DFT results

Compound; System; Theory; Remark; 10 eV total electron ionisation (EI) cross-section [Å²]; 12 eV total electron ionisation (EI) cross-section [Å²]; 15 eV total electron ionisation (EI) cross-section [Å²]; 20 eV total electron ionisation (EI) cross-section [Å²]; 30 eV total electron ionisation (EI) cross-section [Å²]; 50 eV total electron ionisation (EI) cross-section [Å²]
gaseous tBu-amd; name: the neutral radical of the N,N'-di-tert-butylacetamidinato ligand; binary-encounter-Bethe (BEB) theory on Hartree-Fock orbitals with an ωB97M-V threshold; not checked against measurements; 0.0985; 0.481; 2.29; 8.36; 17.9; 26.3
gaseous Ir(SiH3)(CO)3; name: tricarbonyl(silyl)iridium; binary-encounter-Bethe (BEB) theory on Hartree-Fock orbitals with an ωB97M-V threshold; "not checked against measurements; Hartree-Fock's electronic state may differ from DFT's"; 0.235; 0.904; 2.73; 5.76; 11.2; 15.9
gaseous Ga(SH); name: (sulfanyl)gallium; binary-encounter-Bethe (BEB) theory on Hartree-Fock orbitals with an ωB97M-V threshold; not checked against measurements; 0.268; 1.10; 2.36; 4.28; 6.34; 7.61
gaseous BCl(OH); name: chloro(hydroxo)boron; binary-encounter-Bethe (BEB) theory on Hartree-Fock orbitals with an ωB97M-V threshold; not checked against measurements; 0.144; 0.341; 0.897; 2.25; 4.33; 6.11
gaseous 1-C6H12; name: 1-hexene; binary-encounter-Bethe (BEB) theory on Hartree-Fock orbitals with an ωB97M-V threshold; not checked against measurements; 0.0752; 0.404; 1.64; 4.90; 10.0; 14.4
gaseous GaMe2I; name: iododimethylgallium; binary-encounter-Bethe (BEB) theory on Hartree-Fock orbitals with an ωB97M-V threshold; not checked against measurements; 0.225; 1.35; 3.20; 6.65; 10.8; 13.8
gaseous ZrHF2; name: difluorohydridozirconium; binary-encounter-Bethe (BEB) theory on Hartree-Fock orbitals with an ωB97M-V threshold; "not checked against measurements; Hartree-Fock's electronic state may differ from DFT's"; 0.234; 0.494; 1.12; 2.20; 4.07; 5.67
gaseous ZnMe(iPr); name: isopropyl(methyl)zinc; binary-encounter-Bethe (BEB) theory on Hartree-Fock orbitals with an ωB97M-V threshold; not checked against measurements; 0.252; 0.696; 2.00; 5.16; 9.66; 13.4